First-principles data

Crystal, Space group, Theory, Free-carrier plasma frequency [eV], rms electron group velocity at EF [×10⁵ m/s], ρλ [×10⁻¹⁶ Ω m²], Minimum plasma energy ħω_p [eV], ħω_p (max) [eV], Best-axis ρλ [×10⁻¹⁶ Ω m²]
Zn2SrSi2, P4/nmm, r2SCAN, 4.96, 10.2, 22.0, 1.72, 5.96, 15.6